DFT results

gaseous FeCp(CO)2 (name: dicarbonyl(cyclopentadienyl)iron) was studied in binary-encounter-Bethe (BEB) theory on Hartree-Fock orbitals with an ωB97M-V threshold (remark: not checked against measurements; Hartree-Fock's electronic state may differ from DFT's), where its maximum total electron ionization cross section σ_max equals 17.7 Å² and its E(σ_max) for electron-impact ionization equals 90 eV.
Within LAK on r²SCAN geometries, an O atom (bonded to 2 In and 2 Zn at 2.01 to 2.31 Å) in non-crystalline In–Ga–Zn oxide with [In]:[Ga]:[Zn] = 3:1:2 (defect-free, quenched sample 6) (remark: such values missed their lab check; a learned potential made the glass) is found to have an electric quadrupole coupling constant C_Q of the O-17 nucleus of -2.46 MHz.
The band of the bend of OH bonded to two Hf (the 3rd highest in wavenumber of 3 such; 2 modes per cell) at the reacting site before the step O-H* + SiMe3(NMe2) → O-SiMe3* + HNMe2 on hydroxylated monoclinic HfO2(001) (bridging OH density 7.6 nm⁻²) (1.1 nm² cell) was studied in r²SCAN+rVV10 (remark: such values missed their lab check in r2SCAN+rVV10; less sure, as it couples to atoms that were held), where its harmonic vibrational frequency (intensity-weighted average) equals 627 1/cm.
Within PBEsol, substitutional F on the O site in the W(001)/orthorhombic Hf0.5Zr0.5O2/W(001) stack (2.1 Å from the electrode's outer plane at interface 1, at a site bonded to 2 Hf + 1 W, 7.5×10¹³ per cm²) (remark: one site in one model) is found to have a Bader electrons gained by the electrode from the defect of 0.27 and a Q_Bader(F) of -0.81 e.
An F atom (bonded to Ru of the surface; F-surface Ru 2.10 Å) of reacted ClF3 (split into ClF2 (on Ru) and F (on Ru)) on ruthenium (0001) bearing a complete H adlayer in the fcc positions (coverage 0.99 per nm²) was studied in RPBE ΔSCF on r²SCAN+rVV10 geometries (remark: not checked against measurements; other products may be lower), where its shift in fluorine 1s binding energy, referred to the vacuum level by adding the adsorbate-free surface's work function, from the average for nonequivalent Cl-bonded F atoms in ClF3 vapor equals -5.62 eV.
Within RPBE//rev-vdW-DF2, the BHBr2 adsorbate on Mo(110) (remark: the same calculation in rev-vdW-DF2 missed its lab check; some starts fell apart, so it may be short-lived) is found to have an E_ads (negative if bound) of -1.74 eV and a ΔE_form with HBr, BH3 and H2 gases as the energy reference of -3.17 eV.
Within detailed balance with unit sticking on r²SCAN+rVV10//rev-vdW-DF2, Cu(P(CH3)3)Cp adsorbed on Al-terminated θ-CuAl2(001) (remark: the same calculation in rev-vdW-DF2 missed its lab check on binding energies) is found to have a base-10 logarithm of the desorption rate constant in s⁻¹ at 200 °C of -0.4, a base-10 logarithm of the desorption rate constant in s⁻¹ at 300 °C of 2.7 and a base-10 logarithm of the desorption rate constant in s⁻¹ at 400 °C of 4.9.
The reaction Hf(OtBu)4 → Hf(OtBu)3* + OtBu* (Hf(OtBu)4 = tetrakis(tert-butoxo)hafnium) on clean C54-TiSi2(001) (1.57 nm² cell) was studied in rev-vdW-DF2//r²SCAN+rVV10 (remark: not checked against measurements; the slab has a lower form), where its E(adsorbed products) − E(separated reactants), with the surface annealed equals -3.20 eV.
Within HSE06-D3//r²SCAN+rVV10, BF3 adsorbed on amorphous Al2O3 with 7.2 OH per nm² (coverage 0.90 per nm², intact) (remark: not checked against measurements; one small patch, and a learned potential made the glass; the surface is metastable, as it has a lower form; a bond of the surface opens) is found to have an adsorption energy E_ads (negative = exothermic) of -1.68 eV.
an isolated pair of neutral Se and Pd atoms (lowest electronic state found, spin-unrestricted) was studied in scalar-relativistic CCSD(T) (remark: unlike r2SCAN's), where its number of unpaired electrons (nα − nβ) at r = 1 Å equals 0.00.
an antiparallel bilayer of MoSe2 midway between AbA BaB and AbA CbC stacking (sites lettered from the bottom, anions in capitals) was studied in RPA@PBEsol on r²SCAN+rVV10 geometries (remark: not checked against measurements; sensitive to the layer spacing, which this method didn't relax), where its total energy minus that of the AbA BaB stacking sequence equals 22.11 meV per unit cell.
An H atom (of a hydroxyl; nearest O at 0.987 and 1.71 Å; its O has Ga at 1.89 Å (which has 5 O), Ga at 1.94 Å (5 O)) at an O vacancy holding two H (charge +2; as one H on metal and a hydroxyl; the missing O was bonded to 1 Ga and 3 Zn; nearest metals Ga at 1.7 Å, Zn at 2.1 Å, Zn at 2.2 Å, Zn at 2.7 Å and Ga at 3.0 Å) in non-crystalline In–Ga–Zn oxide with [In]:[Ga]:[Zn] = 1:3:2 was studied in HSE06 on r²SCAN geometries (remark: such values missed their lab check, which had only other elements; a learned potential made the glass; includes a lasting rearrangement of the glass), where its nuclear quadrupole coupling constant C_Q of ²H equals 0.224 MHz and its electric-field-gradient (EFG) asymmetry η equals 0.10.
An O atom (bonded to 3 Hf at 2.04 to 2.09 Å; 2.2 Å from the defect's centre; 5.2 Å into the amorphous HfO2 from the interface) at an O vacancy (charge +1; spin moment 1 μB; 5.5 Å into the amorphous HfO2 from the interface) in a stack of a-HfO2-coated a-SiO2 was studied in HSE06 (remark: one small model of the interface), where its oxygen partial atomic charge (IAO scheme, ground state) equals -0.76 e.
the reaction CHCCHCHCCH* → CHCCHCHC* + CH* on W(110) was studied in rev-vdW-DF2 (remark: not checked against measurements), where its reaction energy E_rxn, non-interacting separate adsorbates equals -0.09 eV.
The reaction Hf* + 4 F* + 2 HCl(g) → HfF2Cl2(g) + 2 HF(g) at the added Hf atom (originally bonded to 6 F) on (100) surface of HfF4 with one extra HfF4 unit (1.52 nm² cell) was studied in HSE06-D3(BJ)//r²SCAN+rVV10 (remark: r2SCAN+rVV10 missed its lab check on which materials etch), where its overall reaction energy per atom removed equals 1.94 eV.
The band of the bend of NH bonded to two Si (2 modes per cell) at the reacting site before the step Mo(CO)6 → Mo(CO)5* + CO on β-Si3N4(0001) with 6.0 NH2/nm² and 6.0 NH/nm² (1.5 nm² cell) was studied in PBEsol (remark: not checked against measurements), where its infrared intensity I⊥ (per cell, field perpendicular to the surface plane) equals 17 km/mol.